DFT results

r2SCAN on HSE06 geometries run on 4H-silicon carbide, interstitial H adjacent to a vanadium dopant on a Si site, 4H polytype, charge -2, spin 1, on the quasi-cubic site of Si, about Cs symmetry, nucleus: Si with 4 C at 1.83 to 1.93 Å and 1 H at 1.87 Å, 2.94 Å from the atom with the most spin, mean of 2 alike finished: local spin population from Voronoi analysis = 0.012 electrons